When F_O in low-density a-InGaZnO4 (5.24 g/cm³) (O site, first coordination shell in the undefected structure: 2 Ga (1.81, 1.85 Å) + 1 Zn (2.01 Å)) is calculated with r2SCAN meta-GGA (remark: a learned potential made the glass; not checked against measurements; one site in one model; may include the glass's own relaxation; the ion has left its site, so it's more like an interstitial near a neutral vacancy), the (+/−) defect level below the bottom of the conduction band is -0.80 eV.